Simulation summary

Crystal  Symmetry  Method  Remark  Bulk elastic modulus [GPa]
LiAg2Ga3O6  C2/m  SevenNet-l3i5 (machine-learned potential)  -  126
CdHgZn$_{2}$Te$_{4}$  I$\bar{4}$, tetragonal  DFT-LDA  -  50
HfW$_{2}$TiSi$_{4}$  Pm, monoclinic  MACE-MPA-0 (machine-learned potential)  doubtful: it relaxed to a cell whose proportions differ from the given one's by over 8%  165
Pb$_{2}$SnS$_{2}$Se  I4/mmm, tetragonal  PET-MAD-S 1.6 (machine-learned potential)  -  54
Hg2Zn3S3Te2  R3m  GGA-PBEsol  -  56
Mg$_{2}$CdS$_{2}$Se  Cmc2$_{1}$, orthorhombic  GGA-PBEsol  -  55
Ba$_{2}$As  Fm$\bar{3}$m, cubic  r²SCAN  -  29
HfSn$_{2}$S$_{2}$Se$_{4}$  P3m1, trigonal  rVV10  -  35